Calculated properties

compound & case & method & remark & log10 of the rate constant of the reaction from the adsorbed state in s⁻¹ (250 °C) \\
\hline
amorphous SiO$_2$ with 4.1×10¹⁴ OH/cm² & reaction O-[C8H11O2Si]* + HfCp(NMe2)3 → O-Hf(C5H5)(NMe2)2* + [C8H11O2Si]NMe2 (HfCp(NMe2)3 = (cyclopentadienyl)tris(dimethylamido)hafnium) at a full inhibitor layer of trimethoxy(phenyl)silane (bound by SiPh(OMe)3 + H* → SiC8H11O2* + CH4O; 2.1 per nm²), 1.45 nm² supercell, gas pressure 10 Pa & transition-state theory on optB88-vdW//r²SCAN+rVV10 & not checked against measurements; one patch of a glass that a learned potential made; the slab has a lower form; with estimated vibrations & -16.1 \\
amorphous HfO2 with 6.7 OH per nm² & reaction HfCl4 → HfCl3* + Cl* at a full inhibitor layer of trimethoxy(phenyl)silane (bound by SiPh(OMe)3 + H* → SiC8H11O2* + CH4O; 2.5 per nm²), 1.19 nm² cell, gas at 10 Pa & transition-state theory on rev-vdW-DF2//r²SCAN+rVV10 & not checked against measurements; an unconfirmed saddle; one patch of a glass that a learned potential made; with estimated vibrations & -6.7 \\
clean (0001) facet of Ru & reaction Ru(dmbd)(CO)3 → C9H9O3Ru* + H* (by C-H scission; Ru(dmbd)(CO)3 = tricarbonyl(2,3-dimethylbutadiene)ruthenium) at a full inhibitor layer of butylphosphonic acid (bound by BuPO3H2 → PC4H10O3* + ½ H2; 5.7 per nm²), less one molecule per cell,, 1.57 nm² supercell, gas pressure 10 Pa & transition-state theory on optB88-vdW//r²SCAN+rVV10 & not checked against measurements; from a constrained structure, not a true saddle; the reference layer relaxed to a lower form; with estimated vibrations & -26.3 \\
a-Si$_3$N$_4$ surface bearing 4.3 NH$_2$ groups and 4.3 NH groups per nm² & reaction Mo(CO)6 → Mo(CO)5* + CO at a full inhibitor layer of hexafluoroacetylacetone (enol) (bound by Hhfac + NH2* → C5HO2F6* + NH3; 1.7 per nm²), less one molecule per cell,, 1.16 nm² supercell, gas pressure 10 Pa & transition-state theory on optB88-vdW//r²SCAN+rVV10 & not checked against measurements; its edge-sharing tetrahedra may be unusually reactive; one patch of a glass that a learned potential made; the slab has a lower form; with estimated vibrations & -3.0 \\
amorphous Al$_2$O$_3$ with 7.2×10¹⁴ OH/cm² & reaction PCl3 → PCl2* + Cl*, 1.11 nm² supercell, gas pressure 10 Pa & transition-state theory on HSE06-D3(BJ)//r²SCAN+rVV10 & r2SCAN+rVV10 missed its lab check on sticking probabilities; a lower path may exist; includes a surface proton's move; one patch of a glass that a learned potential made; the slab has a lower form; with estimated vibrations & 0.0 \\